[optB88-vdW] WNbS2Se2 [P3m1], +1% isotropic strain within the (0001) plane: electronic DOS in a window of about ±0.2 eV centered on the Fermi energy = 0.490 states/eV per atom
[GGA-PBEsol] AgLi [Pm-3m], lattice fixed to that of ScAg: electronic DOS in a window of about ±0.2 eV centered on the Fermi energy = 0.300 states/eV per atom, Fermi velocity averaged over the Fermi surface = 10.04 10⁵ m/s, elastic stiffness constant C11 = 9.08 GPa, elastic stiffness constant C12 = 11.95 GPa, elastic stiffness constant C44 = 18.87 GPa